Calculated properties

- gallium monoarsenide (GaAs) in F-43m, cubic, non-dissociated 60° dislocation, Burgers vector 1/2⟨110⟩, line along ⟨110⟩, glide plane (111), core structure: glide set, with a 5/7 ring and a single period, dipole array with cores 20 Å apart: r2SCAN (remark: not checked against measurements) minimum Ga-As bond length at the Ga core 2.38 Å, max. Ga-As bond length, Ga core 2.65 Å, d(Ga-Ga) at the Ga core 2.42 Å